Simulation summary

With PBEsol on rescaled r²SCAN geometries, we obtain for He at a vacancy trap on the Ti sublattice of TiSi₂ (Cmcm) (He adjacent to 10 Si) (remark: not checked against measurements) a ZPE-uncorrected E_bind(He_i–vacancy) with attraction taken as positive of 2.78 eV and an Eb(He–vacancy) for interstitial He (positive = bound, incl. r²SCAN ZPE) of 2.82 eV.